Computed values

PBEsol+SOC gives tetragonal Sr2CoOsO6 an electronic DOS in a window of about ±0.2 eV centered on the Fermi energy of 0.800 states/eV per atom, a max. atomic spin moment m_s of 2.566 μ_B and a largest orbital moment magnitude on any atom of 0.207 μ_B.
PBEsol gives InTe2 in P-3m1, #164 an electronic DOS in a window of about ±0.2 eV centered on the Fermi energy of 0.534 states/eV per atom, an average Fermi velocity of 8.178 10⁵ m/s, a G_H of 16.85 GPa, an E_VRH of 45.74 GPa, a c11 of 76.91 GPa and a c12 of 40.46 GPa.
HSE06 gives BaMgIn3 in I-4m2, #119 (+0.75% uniaxial strain along [100]) an electronic DOS in a window of about ±0.2 eV centered on the Fermi energy of 0.267 states/eV per atom.
HLE17 gives Sc2RuPt in Fm-3m an electronic DOS in a window of about ±0.2 eV centered on the Fermi energy of 0.444 states/eV per atom and an average Fermi velocity of 4.721 10⁵ m/s.
OFR2 predicts that BaNbSb2 in R-3m has an electronic DOS in a window of about ±0.2 eV centered on the Fermi energy of 0.796 states/eV per atom and an average Fermi velocity of 2.705 10⁵ m/s.
PBEsol gives Pd5Sn in C2/m, #12 an electronic DOS in a window of about ±0.2 eV centered on the Fermi energy of 0.601 states/eV per atom.
r2SCAN gives Pt2RuNiSi4 in Pm, #6 an electronic DOS in a window of about ±0.2 eV centered on the Fermi energy of 0.335 states/eV per atom.
HSE12 predicts that Sn4N2TeSe in P-6m2 (remark: doubtful) has an electronic DOS in a window of about ±0.2 eV centered on the Fermi energy of 0.331 states/eV per atom.
PBEsol predicts that ScCo2 in Fd-3m (no spin) has an electronic DOS in a window of about ±0.2 eV centered on the Fermi energy of 1.274 states/eV per atom and a relative energy (reference: run with ferromagnetic initial moments) of 0.55 meV per Co atom.
LDA predicts that Cu6Si in R-3m, #166 has an electronic DOS in a window of about ±0.2 eV centered on the Fermi energy of 0.279 states/eV per atom.
WC gives In2GaP2As in Immm an electronic DOS in a window of about ±0.2 eV centered on the Fermi energy of 0.540 states/eV per atom.
r2SCAN predicts that Zr8W in I4/mmm (+0.5% biaxial strain in the (001) plane) has an electronic DOS in a window of about ±0.2 eV centered on the Fermi energy of 1.512 states/eV per atom, an energy difference ΔE with respect to the unstrained lattice of 0.285 meV/atom and an average in-plane stress (σ_xx + σ_yy)/2 (tensile > 0) of 0.484 GPa.
PBEsol+SOC gives ε-Pu in Im-3m, #229 (remark: not the ground state) an electronic DOS in a window of about ±0.2 eV centered on the Fermi energy of 5.166 states/eV per atom, a max. atomic spin moment m_s of 4.844 μ_B, a largest orbital moment magnitude on any atom of 1.988 μ_B and a ΔE relative to P21/m of 959.6 meV/atom.
LDA predicts that ZnSbAs in P3m1, #156 (-3% biaxial strain in the (0001) plane) has an electronic DOS in a window of about ±0.2 eV centered on the Fermi energy of 0.347 states/eV per atom and an average Fermi velocity of 9.984 10⁵ m/s.
r2SCAN predicts that CaFeSb2 in P4/nmm (at 1 GPa) has an electronic DOS in a window of about ±0.2 eV centered on the Fermi energy of 0.444 states/eV per atom and a max. atomic spin moment m_s of 2.878 μ_B.
LDA predicts that Cd3Y4Fe2 in P2/m, #10 (on the lattice of Mg3Y4Fe2) has an electronic DOS in a window of about ±0.2 eV centered on the Fermi energy of 1.062 states/eV per atom, a spin polarisation near the Fermi level of -24.52 % and a max. atomic spin moment m_s of 1.609 μ_B.
r2SCAN gives HfZr7 in Immm an electronic DOS in a window of about ±0.2 eV centered on the Fermi energy of 0.967 states/eV per atom.
PBEsol gives WPd6Ga in P4/mmm (+2% biaxial strain in the (100) plane, other dimensions held) an electronic DOS in a window of about ±0.2 eV centered on the Fermi energy of 0.726 states/eV per atom, an energy difference ΔE with respect to the unstrained lattice of 15.15 meV/atom and an average in-plane stress (σ_xx + σ_yy)/2 (tensile > 0) of 8.302 GPa.
r2SCAN gives La2MnIr4As3 in P-4m2, #115 (remark: not the ground state) an electronic DOS in a window of about ±0.2 eV centered on the Fermi energy of 0.417 states/eV per atom, a spin polarisation near the Fermi level of -22.54 % and a max. atomic spin moment m_s of 3.717 μ_B.
PBEsol predicts that Pt5GaAs in P4/mmm, #123 (+3% shear strain between [100] and [001]) has an electronic DOS in a window of about ±0.2 eV centered on the Fermi energy of 0.170 states/eV per atom, an energy difference ΔE with respect to the unstrained lattice of 3.582 meV/atom and a tangential stress of 2.448 GPa.
TPSS gives Bi2RuCoO6 in C2/m, #12 an electronic DOS in a window of about ±0.2 eV centered on the Fermi energy of 0.303 states/eV per atom, a spin polarisation near the Fermi level of 12.00 % and a max. atomic spin moment m_s of 0.958 μ_B.
vdW-DF-cx gives Ga3AlNAs3 in R3m, #160 an electronic DOS in a window of about ±0.2 eV centered on the Fermi energy of 0.075 states/eV per atom.
BEEF-vdW predicts that CoVAl in I4mm has an electronic DOS in a window of about ±0.2 eV centered on the Fermi energy of 0.989 states/eV per atom and an average Fermi velocity of 1.950 10⁵ m/s.
rev-vdW-DF2 predicts that PtMoSe4 in C2/m, #12 has an electronic DOS in a window of about ±0.2 eV centered on the Fermi energy of 0.580 states/eV per atom.